Computed values

When MoMgN₂ [P6₃/mmc] (+3% shear strain between [11-20] and [0001]) is calculated with DFT-HSE06, the calculated direct band gap is 2.443 eV, the median energy of optical transitions is 6.252 eV, the total energy per atom referenced to zero strain is 4.999 meV/atom and the shear stress τ is 5.603 GPa.
When C₂₀H₂₈S₄ [P1̄] is calculated with r2SCAN+D4, the calculated direct band gap is 1.515 eV.
We ran DFT-r2SCAN on In3Al3P2As4 [P3m1] and found that its calculated direct band gap is 1.060 eV.
We ran DFT-PBEsol on Ta₂Mg₂O₇ [C2/m] (on the lattice of Mg2V2O7) and found that its calculated direct band gap is 3.416 eV.
We ran evGW0@r2SCAN on stannite CZSiS and found that its calculated direct band gap is 2.222 eV. Experimentally, Cu2ZnSiS4 (wurtz-stannite, Pmn21) has a smallest direct gap of 3.32 eV (300 K).
We ran DFT-HSE06 on CsNbO3 [R3m] and found that its calculated direct band gap is 5.255 eV.
When V₂PbSrO₈ [P3̄] is calculated with optB88-vdW, the calculated direct band gap is 2.371 eV.
When NiAs-type baria [P6₃/mmc] (-3% biaxial strain in the (10-10) plane, other dimensions held) is calculated with DD-PBE0, the calculated direct band gap is 4.172 eV. As measured, unstrained BaO (NaCl type, Fm-3m) has a smallest direct gap of 3.98 eV (single crystal, 2 K, direct gap at X point).
When Ac2NOCl [P3m1] is calculated with DFT-HSE06, the calculated direct band gap is 3.401 eV.
When Al₅P₄Sb [R3m] (-0.75% uniaxial strain along [0001]) is calculated with WC (remark: doubtful: the gap is so narrow that the bands may be crossed or inverted), the calculated direct band gap is 0.854 eV.
When SnGeSe2 [Pmn21] (+1% uniaxial strain along [100], other dimensions held) is calculated with DFT-r2SCAN, the calculated direct band gap is 1.120 eV.
When β-GaS [P63/mmc] (+4.5% shear strain between [11-20] and [1-100]) is calculated with DFT (LDA), the calculated direct band gap is 1.626 eV. Experimentally, unstrained GaS (hexagonal, P63/mmc) has a smallest direct gap of 3.05 eV.
We ran DFT-HSE06 on tricopper phosphide (Cu₃P) [Pm3̄m] and found that its calculated direct band gap is 1.442 eV.
We ran DFT-HSE06 on Al₅In₃As₃Sb₅ [R3m] and found that its calculated direct band gap is 0.360 eV.
We ran DFT-r2SCAN on sphalerite zinc monoselenide and found that its calculated direct band gap is 1.873 eV. When ZnSe (F-43m) is measured, the band gap is 2.67 eV (cubic, 300 K).
When silver selenogallate (AgGaSe₂) [P3m1] is calculated with DFT-r2SCAN, the calculated direct band gap is 0.668 eV. When AgGaSe2 (I-42d) is measured, the band gap is 1.8 eV.
When C₈H₁₈N₂Te₄ [C2/m] is calculated with r2SCAN+D3(BJ)-ATM, the calculated direct band gap is 1.109 eV.
When InScO₃ [P2/m] (on the lattice of GaInO3) is calculated with DD-RSH-CAM, the calculated direct band gap is 4.641 eV.
We ran GW (G0W0 from PBEsol) on ZnGeP2 [Aem2] and found that its calculated direct band gap is 0.917 eV. In experiments on ZnGeP2 (chalcopyrite, I-42d), the smallest direct gap is 2.37 eV (298 K).
We ran rev-vdW-DF2 on C2I4O2Pt2 [C2/c] (-0.8% biaxial strain in the (010) plane) and found that its calculated direct band gap is 1.571 eV.
When KCN5O2 [Cc] (-1.5% biaxial strain in the (001) plane, other dimensions held) is calculated with DFT-r2SCAN, the calculated direct band gap is 3.103 eV.
When AlScGa₄Y₂N₈ [Amm2] (-3% uniaxial strain along [001]) is calculated with DD-r2SCANH, the calculated direct band gap is 3.147 eV and the median energy of optical transitions is 7.661 eV.
We ran rVV10 on Sn₂H₂Cl₄ [P2₁/c] (at 1 GPa) and found that its calculated direct band gap is 2.705 eV.
When CoSb2-type iridium dinitride is calculated with DFT-HSE06, the calculated direct band gap is 1.773 eV and the directional harmonic mean hole mass ⟨1/m_h*⟩⁻¹ is 0.382 m_e.
When WMo2S2Se2Te2 [P3m1] (-1% biaxial strain in the (0001) plane) is calculated with PBE0, the calculated direct band gap is 1.131 eV.
We ran B1WC on In5Ga3Te4Se4 [P3m1] (at 4 GPa) and found that its calculated direct band gap is 0.711 eV.
When Pb7SnS6Se2 [C2/m] is calculated with DFT-HSE06, the calculated direct band gap is 0.674 eV.
We ran DFT-HSE06 on barium monoselenide (BaSe) [P6₃/mmc] and found that its calculated direct band gap is 2.828 eV. In the lab, BaSe (phase not stated) shows a smallest direct gap of 3.66 eV (2 K, at X).
We ran PBEsol0 on Zn₃MgS₃Te [P3m1] and found that its calculated direct band gap is 1.916 eV.
We ran DFT-HSE06 on C₅FeO₅ [C2/c] and found that its calculated direct band gap is 4.885 eV.
We ran HSE06+D3(BJ) on C₃₀H₃₆Br₂N₂O₄ [P1̄] (at 1 GPa) and found that its calculated direct band gap is 2.620 eV.
We ran Hartree-Fock on Sn₂CdMgPb₂Se₆ [C2] (-1.5% biaxial strain in the (010) plane, other dimensions held) and found that its calculated direct band gap is 5.035 eV.